Formula & Case & Method & Remark & Thermochemical threshold at 0 K [eV] \\
\hline
gas-phase dissociative electron attachment e⁻ + SiF2(OEt) → SiF2⁻ + OEt & - & ωB97M-V//ωB97X-D3(BJ) & not checked against measurements; a structure keeps a stray imaginary mode & 2.40 \\
the gas-phase ion-pair formation e⁻ + SnCl4(SMe2) → SnCl4⁻ + Me2S⁺ + e⁻ & - & B2GP-PLYP-D3(BJ)//ωB97X-D3(BJ) & not checked against measurements & 6.62 \\
Al(NH2) + F⁺ + 2e⁻ channel in the electron ionization of gas-phase AlF(NH2) & - & ωB97M-V//ωB97X-D3(BJ) & not checked against measurements & 22.16 \\
gas-phase dissociative electron attachment e⁻ + ScHEt2 → ScHEt⁻ + C2H5 & - & r2SCAN-D4//ωB97X-D3(BJ) & not checked against measurements & 2.00 \\
gas-phase dissociative ionization e⁻ + SnH2(NMe2) → SnH2 + NMe2⁺ + 2 e⁻ & - & B2GP-PLYP-D3(BJ)//ωB97X-D3(BJ) & not checked against measurements; a ground state's spin is unsure; the ion is taken intact, though it has a lower isomer & 10.45 \\
the gas-phase dissociative ionization e⁻ + CHF2I → CHF2⁺ + I + 2 e⁻ & - & CCSD(T)//ωB97X-D3(BJ) & - & 10.87 \\
gas-phase dissociative ionization e⁻ + SnMeI → SnMe⁺ + I + 2 e⁻ & - & B2GP-PLYP-D3(BJ)//ωB97X-D3(BJ) & not checked against measurements & 9.59 \\
the gas-phase dissociative ionization e⁻ + CF3CH2OH → CF3CH2⁺ (rearranged) + OH + 2 e⁻ & parent molecule: 2,2,2-trifluoroethanol & ωB97M-V//ωB97X-D3(BJ) & - & 12.90 \\
the gas-phase dissociative electron attachment e⁻ + Ge(O)H2 → GeH2 + O⁻ & - & CCSD(T)//ωB97X-D3(BJ) & not checked against measurements & 3.24 \\
the gas-phase dissociative ionization e⁻ + GeI3 → GeI2⁺ + I + 2 e⁻ & - & ωB97M-V//ωB97X-D3(BJ) & not checked against measurements & 9.93 \\
gas-phase dissociative electron attachment e⁻ + IrCp(PH3) → Ir(PH3) + Cp⁻ & - & r2SCAN-D4//ωB97X-D3(BJ) & not checked against measurements & 1.59 \\
O⁻ formation from gas-phase YO by electron attachment with loss of atomic Y & - & PBE0-D3(BJ)//ωB97X-D3(BJ) & not checked against measurements; an atom's spin-orbit lowering may be too small & 5.76 \\
gas-phase dissociative electron attachment e⁻ + MoCpMe → MoCp + CH3⁻ & - & r2SCAN-D4//ωB97X-D3(BJ) & not checked against measurements & 2.95 \\
gas-phase dissociative ionization e⁻ + Ru(Me-amd)2 → Ru(Me-amd)⁺ + Me-amd + 2 e⁻ & Me-amd: N,N'-dimethylacetamidinato & PBE0-D3(BJ)//ωB97X-D3(BJ) & not checked against measurements & 10.04 \\
gas-phase dissociative ionization e⁻ + i-C3F7CN → CF3CF(CF2)CN + F⁺ + 2 e⁻ & parent molecule: heptafluoroisobutyronitrile & ωB97M-V//ωB97X-D3(BJ) & - & 22.74 \\
gas-phase dissociative electron attachment e⁻ + RhCp(cod) → Rh(cod) + Cp⁻ & cod: 1,5-cyclooctadiene & r2SCAN-D4//ωB97X-D3(BJ) & not checked against measurements & 2.20 \\
gas-phase dissociative ionization e⁻ + GeH3(OMe) → GeH3⁺ + OCH3 + 2 e⁻ & - & r2SCAN-D4//ωB97X-D3(BJ) & not checked against measurements & 11.58 \\
electron-attachment-induced cleavage of vapor-phase GaBr2 into neutral GaBr and the atomic bromine anion & - & B2GP-PLYP-D3(BJ)//ωB97X-D3(BJ) & not checked against measurements & -1.67 \\
the gas-phase ion-pair formation e⁻ + SnHEt → SnH⁻ + C2H5⁺ + e⁻ & - & ωB97M-V//ωB97X-D3(BJ) & not checked against measurements & 9.01 \\
the gas-phase ion-pair formation e⁻ + WO2Cl2 → WO2Cl⁺ + Cl⁻ + e⁻ & - & CCSD(T)//ωB97X-D3(BJ) & not checked against measurements; some of this molecule's thresholds have a large triples correction & 10.47 \\
gas-phase dissociative electron attachment e⁻ + MoO2(NEt2) → MoO2⁻ + NEt2 & - & r2SCAN-D4//ωB97X-D3(BJ) & not checked against measurements & 1.81 \\
gas-phase dissociative electron attachment e⁻ + InMe(tBu) → In(tBu) + CH3⁻ & - & PBE0-D3(BJ)//ωB97X-D3(BJ) & not checked against measurements & 1.26 \\
gas-phase dissociative ionization e⁻ + BMe3(NCMe) → BMe3 + MeCN⁺ + 2 e⁻ & NCMe: acetonitrile & r2SCAN-D4//ωB97X-D3(BJ) & not checked against measurements & 11.86 \\
electron-induced heterolytic cleavage RuO3F → RuO3⁺ + F⁻ in the gas phase & - & CCSD(T)//ωB97X-D3(BJ) & not checked against measurements; some of this molecule's thresholds have a large triples correction; spin-contaminated & 10.38 \\
dissociative electron attachment to gas-phase IrI(CO) yielding Ir(CO)⁻ + I & - & B2GP-PLYP-D3(BJ)//ωB97X-D3(BJ) & not checked against measurements; a ground state's spin is unsure & 0.74 \\
dissociative electron attachment to gas-phase InH2 yielding InH⁻ + H & - & r2SCAN-D4//ωB97X-D3(BJ) & not checked against measurements & 1.10 \\
gas-phase dissociative ionization e⁻ + SiCpCl → SiCl⁺ + Cp + 2 e⁻ & - & ωB97M-V//ωB97X-D3(BJ) & not checked against measurements & 10.35 \\
the gas-phase dissociative electron attachment e⁻ + HfCp(NMe2)2 → HfCp(NMe2)⁻ + NMe2 & - & ωB97M-V//ωB97X-D3(BJ) & not checked against measurements & 3.60 \\
gas-phase ion-pair formation e⁻ + Hf(NH2)(NMe2) → Hf(NH2)⁺ + NMe2⁻ + e⁻ & - & B2GP-PLYP-D3(BJ)//ωB97X-D3(BJ) & not checked against measurements & 9.88 \\
the gas-phase ion-pair formation e⁻ + Ru(allyl)(CO)3 → Ru(allyl)(CO)2⁻ + CO⁺ + e⁻ & - & PBE0-D3(BJ)//ωB97X-D3(BJ) & not checked against measurements & 13.54 \\
gas-phase dissociative ionization e⁻ + HfCl3(OMe) → HfCl2(OMe) + Cl⁺ + 2 e⁻ & - & CCSD(T)//ωB97X-D3(BJ) & not checked against measurements & 18.17 \\
the gas-phase dissociative electron attachment e⁻ + SnOI → SnO⁻ + I & - & ωB97M-V//ωB97X-D3(BJ) & not checked against measurements & 0.11 \\